First-principles data

Formula & Functional & Remark & log₁₀ of the forward rate constant k$_{f}$ (s⁻¹) at 200 °C & log₁₀ of the forward rate constant k$_{f}$ (s⁻¹) at 300 °C & log₁₀ of the forward rate constant k$_{f}$ (s⁻¹) at 400 °C & Common logarithm of the rate constant of the back reaction in s⁻¹ per site, at 300 °C and unit coverages & log₁₀ of the surface reaction probability per collision from the gas phase at 300 °C \\
\hline
the reaction AlHCl2* → AlCl2* + H* on Al/Cu-terminated η2-CuAl(001) (axes b < c < a) & harmonic transition-state theory on rev-vdW-DF2 & this method missed its lab check on barriers & 5.4 & 6.8 & 7.7 & 8.9 & 0.0 \\